Q: What does HISS give for cubic intermetallic HfPdCdAl (space group F$\bar{4}$3m, #216)?
A: The elastic modulus C$_{44}$ is 51.44 GPa and the Poisson's ratio from the Hill-averaged bulk and shear moduli is 0.411.

Task: estimate the DFT-PBEsol result for monoclinic Sr$_3$RuO$_6$ (strontium ruthenium oxide) (space group C2/m, #12) (uniaxial [100] strain of -1%).
Answer: electronic density of states near the Fermi level (within about 0.2 eV) 0.488 states/eV per atom, spin polarization near the Fermi level 92.99 %, highest spin moment of any atom 1.271 Bohr magnetons, E$_{strain}$ 0.690 meV atom⁻¹ and uniaxial stress σ (positive in tension) -1.419 GPa

Q: What does MACE-MPA-0 (machine-learned potential) give for orthorhombic Hf$_2$ZrNi$_4$Si$_4$ (hafnium zirconium nickel silicide) (space group Immm, #71) (+2% uniaxial deformation along [001], cell otherwise fixed)?
A: The E$_{strain}$ is 5.901 meV atom⁻¹ and the uniaxial stress σ (positive in tension) is 6.477 GPa.

Task: estimate the DFT (LDA) result for orthorhombic BaSrHfS$_4$ (barium strontium hafnium sulfide) (space group Cmmm, #65) (+1% biaxial strain parallel to (001)) (remark: doubtful).
Answer: conduction-band effective mass 0.24 mₑ

Task: estimate the DFT-r2SCAN result for a two-dimensional crystal of ordered SnS$_{0.5}$Se$_{0.5}$ (remark: doubtful: it relaxed to a cell whose proportions differ from the given one's by over 8%).
Answer: calculated smallest direct gap 1.945 eV

Task: estimate the DFT-PBEsol result for tetragonal intermetallic MnFe$_2$Pt$_2$Pd$_5$ (space group P4mm, #99) (-1.6% biaxial strain parallel to (001)).
Answer: cell parameter a 2.692 Å, lattice constant c 19.11 Å, density ρ 13.05 g/cm3, mean nearest-neighbor separation 2.637 Å, minimum first-shell distance around Fe 2.607 Å and maximum first-shell Fe–neighbour separation r$_{max}$ 2.692 Å

Task: estimate the DFT-r2SCAN result for rhombohedral intermetallic PuPt (space group R$\bar{3}$m, #166) (remark: not the ground state).
Answer: volume 19 Å^3/atom

Task: estimate the DFT-r2SCAN result for CdAl2O4 (space group P21/m) (+1% biaxial strain in the (001) plane).
Answer: E$_{strain}$ 1.360 meV atom⁻¹ and half-trace of the in-plane stress tensor (compression negative) 2.790 GPa